1. Ti3B2 (titanium boride) (P4/mbm), (301)-oriented surface: PBEsol work function 3.78 eV
2. Sc2Mn3Ir (C2/m), (201) surface: r2SCAN work function 3.79 eV
3. Pd3Pb2As (Cmc21), (100) surface: r2SCAN work function 3.99 eV
4. Nb-W compound NbW4 (C2/m), (201)-oriented surface: r2SCAN work function 4.05 eV
5. Pd5B (palladium boride) (P21/c), (021)-oriented surface: RPBE work function 4.42 eV
6. IrB (iridium boride) (P-6m2), (11-21)-oriented surface: PBEsol work function 5.08 eV
7. HfRuBi (F-43m), (110) surface: r2SCAN work function 4.12 eV
8. MoGe2 (molybdenum germanide) (P6222), (0001)-oriented surface: r2SCAN work function 4.31 eV